Simulation summary

At the r²SCAN, with a core hole level, Ag4TeSe3S4 in P1 (element: S) shows a mean S 2p3/2 binding energy with a core hole of 162.32 eV and a range of the S 2p3/2 binding energies over the sites of 3.11 eV.